Compound, Space group, Case, Method, Remark, Result
cubic AsGa, F-43m, "Cu_Ga at the Ga core of the Frank partial bounding an intrinsic stacking fault, b = 1/3⟨111⟩, line direction ⟨110⟩, stacking fault on (111), lowest-energy core structure found, one defect per 16.0 Å of dislocation line", HSE06 on r²SCAN geometries, the same calculation in r2SCAN missed its lab check in Si, "segregation energy from the bulk (charge state -2) to the dislocation core (charge state 0), Fermi level at mid-gap, sign chosen so that positive means attraction 1.01 eV; defect–dislocation interaction energy at defect charge q = 0, with attraction counted as positive 1.77 eV; defect–dislocation interaction energy at defect charge q = -2, with attraction counted as positive 0.69 eV"
SiC, P63mc, "Nb on Si's site at the Si core of the basal 30° Shockley partial, 4H polytype, Burgers vector 1/3⟨1-100⟩, line along ⟨11-20⟩, glide plane (0001), core structure: glide set, with its core atoms paired along the line, one defect per 12.3 Å of line", dielectric-dependent r²SCAN hybrid on r²SCAN geometries, the same calculation in r2SCAN missed its lab check in Si, "defect–dislocation interaction energy at defect charge q = +1, with attraction counted as positive 0.78 eV"
cubic InP, F-43m, "V_In at the P core of the perfect 60° dislocation, Burgers vector 1/2⟨110⟩, line along ⟨110⟩, glide plane (111), core structure: glide set, with a 5/7 ring and a single period, one defect per 16.7 Å of line", HSE06 on r²SCAN geometries, "the same calculation in r2SCAN missed its lab check in Si; the core shifts or is rebuilt, so it depends on the defects' spacing; includes the potential of a charged line, which depends on the cell; a neighbour fills the vacancy at the core or in the bulk", "Eb to the dislocation (Eb > 0 attractive), EF − E_VBM = 0.81 eV 2.01 eV; Eb to the dislocation (Eb > 0 attractive), EF − E_VBM = 1.2 eV 1.90 eV"
cubic GaSb, F-43m, "Cd_Ga at the Sb core of the 90° Shockley partial dislocation, Burgers vector 1/6⟨112⟩, line along ⟨110⟩, glide plane (111), core structure: glide set, with the double-period reconstruction, one defect per 17.3 Å of line", dielectric-dependent r²SCAN hybrid on r²SCAN geometries, "the same calculation in r2SCAN missed its lab check in Si; includes the potential of a charged line, which depends on the cell; an electronic state is unsure", "defect–dislocation interaction energy at defect charge q = -1, with attraction counted as positive 0.62 eV"
cubic C, Fd-3m, "C-site Si impurity at the 30-degree Shockley partial dislocation, Burgers vector 1/6⟨112⟩, line along ⟨110⟩, glide plane (111), core structure: glide set, with its core atoms paired along the line, one defect per 10.1 Å of line", HSE06 on r²SCAN geometries, the same calculation in r2SCAN missed its lab check in Si, "defect–dislocation interaction energy at defect charge q = 0, with attraction counted as positive 1.78 eV"
cubic AlSb, F-43m, "Au_Al at the Sb core of the 30° Shockley partial dislocation, Burgers vector 1/6⟨112⟩, line along ⟨110⟩, glide plane (111), core structure: glide set, with its core atoms paired along the line, one defect per 17.5 Å of line", r²SCAN, "this method missed its lab check in Si; includes the potential of a charged line, which depends on the cell", "segregation energy from the bulk (charge state -2) to the dislocation core (charge state -1), Fermi level at mid-gap, sign chosen so that positive means attraction 0.79 eV; defect–dislocation interaction energy at defect charge q = -1, with attraction counted as positive 0.90 eV; defect–dislocation interaction energy at defect charge q = -2, with attraction counted as positive 0.70 eV"
cubic Si, Fd-3m, "Si vacancy at a Frank partial of vacancy character, Burgers vector 1/3⟨111⟩, line along ⟨110⟩, fault plane (111), core structure: 5/7 ring, with every atom fourfold, one defect per 15.4 Å of line", HSE06 on r²SCAN geometries, the same calculation in r2SCAN missed its lab check; may include the metastable core's own relaxation, "Eb to the dislocation (Eb > 0 attractive), EF − E_VBM = 0.17 eV 3.17 eV; Eb to the dislocation (Eb > 0 attractive), EF − E_VBM = 0.92 eV 2.90 eV"
cubic CdTe, F-43m, "Na interstitial at the perfect screw (0°) dislocation, Burgers vector 1/2⟨110⟩, line along ⟨110⟩, core structure: shuffle set, in the middle of a six-membered ring, one defect per 18.5 Å of line", r²SCAN, "this method missed its lab check in Si; the core shifts or is rebuilt, so it depends on the defects' spacing", "Eb to the dislocation (Eb > 0 attractive), EF − E_VBM = 0.12 eV 0.18 eV; Eb to the dislocation (Eb > 0 attractive), EF − E_VBM = 1.07 eV 0.18 eV"
Au, Fm-3m, "interstitial Cl at the 1/2⟨110⟩ 60° dislocation, Burgers vector 1/2⟨110⟩, line along ⟨110⟩, glide plane (111), one defect per 8.7 Å of line", r²SCAN on PBEsol geometries, this method missed its lab check in other metals, "defect–dislocation interaction energy, with attraction counted as positive 2.28 eV"
cubic GaP, F-43m, "Ni_i at the Ga core of the perfect 60° dislocation, Burgers vector 1/2⟨110⟩, line along ⟨110⟩, glide plane (111), core structure: glide set, with a 5/7 ring and a single period, one defect per 15.4 Å of line", HSE06 on r²SCAN geometries, the same calculation in r2SCAN missed its lab check in Si, "defect–dislocation interaction energy at defect charge q = 0, with attraction counted as positive 0.67 eV"
cubic SZn, F-43m, "S-site Cl at a perfect (undissociated) screw dislocation, Burgers vector 1/2⟨110⟩, line along ⟨110⟩, core structure: shuffle set, in the middle of a six-membered ring, one defect per 15.2 Å of line", HSE06 on r²SCAN geometries, "the same calculation in r2SCAN missed its lab check in Si; the core shifts or is rebuilt, so it depends on the defects' spacing", "Eb to the dislocation (Eb > 0 attractive), EF − E_VBM = 0.13 eV 0.44 eV; Eb to the dislocation (Eb > 0 attractive), EF − E_VBM = 3.19 eV 1.14 eV"
cubic Ta, Im-3m, "sulfur interstitial at a 71° mixed dislocation with Burgers vector b = 1/2⟨111⟩, Burgers vector b = 1/2⟨111⟩, ξ = ⟨111⟩, glide on (110), linear defect density of 1 per 8.5 Å", GGA-PBEsol, the same calculation in r2SCAN missed its lab check, "defect–dislocation interaction energy, with attraction counted as positive 1.59 eV"
cubic Ge, Fd-3m, "Co interstitial at the 90° Shockley partial dislocation, Burgers vector 1/6⟨112⟩, line along ⟨110⟩, glide plane (111), core structure: glide set, with the double-period reconstruction, one defect per 16.1 Å of line", r²SCAN, this method missed its lab check in Si, "Eb to the dislocation (Eb > 0 attractive), EF − E_VBM = 0.02 eV 0.44 eV; Eb to the dislocation (Eb > 0 attractive), EF − E_VBM = 0.24 eV 0.66 eV"
hexagonal AlN, P63mc, "interstitial Li at the threading screw (c-type) dislocation, b = [0001], line direction [0001], lowest-energy core found, one defect every 10.0 Å along the line", HSE06 on r²SCAN geometries, "the same calculation in r2SCAN missed its lab check in Si; the core shifts or is rebuilt, so it depends on the defects' spacing", "defect–dislocation interaction energy at defect charge q = +1, with attraction counted as positive 2.78 eV"
hexagonal GaN, P63mc, "N vacancy at the perfect basal screw dislocation, Burgers vector 1/3⟨11-20⟩, line along ⟨11-20⟩, core structure: shuffle set, in the middle of a six-membered ring, one defect per 12.7 Å of line", HSE06 on r²SCAN geometries, "the same calculation in r2SCAN missed its lab check in Si; the core shifts or is rebuilt, so it depends on the defects' spacing", "defect–dislocation interaction energy at defect charge q = +1, with attraction counted as positive 1.80 eV"
cubic W, Im-3m, "Ni substituting for W at a ⟨100⟩ edge dislocation, b = ⟨100⟩, line direction ⟨011⟩, slip plane (011), defect spacing of 8.9 Å along the line", RPBE on PBEsol geometries, the same calculation in r2SCAN missed its lab check, "defect–dislocation interaction energy, with attraction counted as positive 2.31 eV"